DFT results

crystal, system, theory, remark, result
"Sb-doped m-Hf0.5Zr0.5O2 (P21/c), 6.25 cat% Sb, with 1.56% compensating O vacancies", "zero pressure, one Hf15Zr15Sb2O63 SQS", HSE, -, "mean static dielectric constant at fixed strain 19.0; ε_min^S (static, smallest principal value) 16.6; intermediate principal value of the clamped static dielectric tensor 19.6; largest principal static ε_r at constant strain 20.8"
polar orthorhombic (Pca21) ZrO2 with Ba on 6.25% of the cation sites and compensating vacancies on 3.12% of the O sites, "(111) film at 0% biaxial strain, one quasi-random Zr30Ba2O62 cell", r²SCAN+rVV10, not checked against measurements, "mean static dielectric constant at fixed strain 25.8; ε_zz^S (static, z along the film normal) 26.7; orientationally averaged ε_∞ 4.98; static relative permittivity ε_r along the long axis a at constant strain 22.7; ε_22^S (static) 25.6; static dielectric constant along the polar c axis at fixed strain 29.0"
RP-structured Sr2HfO4, "(001)-oriented film under +2% biaxial strain, space group P42/ncm, axes of the ideal Ruddlesden-Popper cell with a ≤ b, single domain, 0 K, constant strain", DFT-LDA, not checked against measurements, average static dielectric constant 20.8; zero-frequency dielectric constant for E ⊥ film plane 12.9; static dielectric constant along a 24.8; static dielectric tensor component ε_bb 24.8; static permittivity ε_c 12.9
polar orthorhombic HfO2 (space group 29) with cation-site Ca at 3.12% and compensating O vacancies on 1.56% of the O sublattice, "(001) film, in-plane biaxial strain -1%, a single quasi-random Hf31CaO63 configuration", r²SCAN, not checked against measurements, "mean static dielectric constant at fixed strain 20.6; ε_zz^S (static, z along the film normal) 21.8; orientationally averaged ε_∞ 4.65; static relative permittivity ε_r along the long axis a at constant strain 18.4; ε_22^S (static) 21.6; static dielectric constant along the polar c axis at fixed strain 21.8"